At the optB88-vdW//PBE0-D3(BJ) level, the gas-phase reaction Ir(MeCp)(cod) → Ir(cod) + MeCp (cod: 1,5-cyclooctadiene) (remark: not checked against measurements) shows a reaction enthalpy ΔrH at T = 298 K of 420.8 kJ/mol.
At the ωB97M(2)//PBE0-D3(BJ) level, the gas-phase reaction Ni(acac)2 + H2O → Ni(OH)(acac) + Hacac (acac: acetylacetonato) (remark: not checked against measurements; a ground state's spin is unsure) shows a reaction enthalpy ΔHr at T = 298 K of 147.2 kJ/mol.
According to CCSD(T)//ωB97X-D3(BJ), the gas-phase addition MoO2Cl2 + BH3 → MoH(O)(BH2O)Cl2 (remark: not checked against measurements) has an enthalpy change of the reaction at 298 K of -63.6 kJ/mol.
At the r²SCAN+rVV10//PBE0-D3(BJ) level, the gas-phase reaction Al(CH3O)Cl2 → Al(CH3O)Cl + Cl (remark: not checked against measurements) shows a reaction enthalpy ΔrH at T = 298 K of 481.2 kJ/mol.
At the ωB97M-V//ωB97X-D3(BJ) level, the gas-phase ligand exchange Cu(iPr-amd) + BH3 → CuH + BH2N(C(CH3)(NCH(CH3)2))(CH(CH3)2) (iPr-amd: N,N'-diisopropylacetamidinate) (remark: not checked against measurements) shows an enthalpy change of the reaction at 298 K of -96.1 kJ/mol, a free enthalpy of reaction ΔrG at 100 °C and 1 bar of -94.2 kJ/mol, a free enthalpy of reaction ΔrG at 200 °C and 1 bar of -93.4 kJ/mol, a free enthalpy of reaction ΔrG at 300 °C and 1 bar of -92.6 kJ/mol and a free enthalpy of reaction ΔrG at 400 °C and 1 bar of -91.7 kJ/mol.
At the PW6B95-D3(BJ)//ωB97X-D3(BJ) level, the gas-phase abstraction Rh(acac)(cod) + H → Rh(cyclo[CH2CH2CHCHCH2CHCHCH])(acac) + H2 (acac: acetylacetonate, cod: 1,5-cyclooctadiene) (remark: the same calculation in ωB97M-V missed its lab check on transition metals' reaction enthalpies) shows an enthalpy change of the reaction at 298 K of -70.6 kJ/mol.
At the PBE0-D3(BJ)//ωB97X-D3(BJ) level, WOF4 + CH3OH → WO(CH3O)F3 + HF (gas-phase protonolysis) (remark: the same calculation in ωB97M-V missed its lab check on transition metals' reaction enthalpies) shows an enthalpy change of the reaction at 298 K of -0.7 kJ/mol.
At the ωB97M(2)//PBE0-D3(BJ) level, the gas-phase reaction IrCl3 + SiH4 → IrHCl2 + SiH3Cl (remark: not checked against measurements) shows a reaction enthalpy ΔHr at T = 298 K of -99.5 kJ/mol.